compound	case	theory	remark	log10 of the probability of reaction per impinging gas molecule at 300 °C, provided the layer does not block it
reaction Ru(cymene)(chd)* → Ru(cyclo[CH2CHCHCHCHCH])(cymene)* + H* on Ru(0001) precovered with 0.6 cymene per nm²	1.59 nm² cell, chd: 1,3-cyclohexadiene, cymene: p-cymene	harmonic transition-state theory on RPBE//rev-vdW-DF2	any barrier to entering the layer is left out; may be too fast, as any rise to the separated fragments isn't counted	-18.9
the reaction MoO2Cl2* → MoO2Cl* + Cl* on Mo(321) precovered with 10.8 H per nm²	1.11 nm² cell	harmonic transition-state theory on RPBE//rev-vdW-DF2	the layer rearranges into a higher form than its reference, and a lower one may exist; may be too fast, as any rise to the separated fragments isn't counted	0.0